Simulation summary

| compound | space group | method | strongest infrared line wavenumber [cm-1] | band strength A of the most intense IR absorption [km/mol] | combined IR intensity of all vibrational modes [km/mol] | highest LO frequency of the IR-active modes [cm-1] |
|---|---|---|---|---|---|---|
| Sr2VWO6 | C2/m | r2SCAN+U and HSE06 | 586 | 2313 | 12815 | 775 |
| Cs2 N4 Ni1 O12 | P-1, no. 2 | r2SCAN+U and HSE06 | 1327 | 1342 | 7354 | 1565 |
| O7 S2 Sr2 | Cm, no. 8 | r2SCAN meta-GGA | 945 | 909 | 5832 | 1182 |
| Ge1 Mg2 N4 Si1 | Pmn21, no. 31 | r2SCAN meta-GGA | 696 | 1269 | 7710 | 959 |
| Ag1 B1 O2 | C2/m, no. 12 | r2SCAN meta-GGA | 840 | 1360 | 2627 | 1154 |
| Gd1 O2 | C2/m, no. 12 | r2SCAN and HSE06 | 263 | 512 | 1810 | 573 |
| Ag2ZnAlF7 | Imma | r2SCAN meta-GGA | 530 | 450 | 2838 | 681 |
| Mg2 O8 Se3 | C2/c, no. 15 | r2SCAN meta-GGA | 28 | 1056 | 7970 | 878 |
| Co1 Er2 O14 S2 Te2 | P-1, no. 2 | r2SCAN+U and HSE06 | 1160 | 2262 | 14057 | 1227 |
| Co5 Fe1 S8 | F-43m, no. 216 | r2SCAN+U and HSE06 | 399 | 555 | 1564 | 405 |
| Ba1 F11 Li1 Zr2 | I4/m, no. 87 | r2SCAN meta-GGA | 231 | 914 | 5182 | 619 |
| CuPS4 | C2/c | r2SCAN+rVV10 and r2SCAN | 598 | 1009 | 1871 | 631 |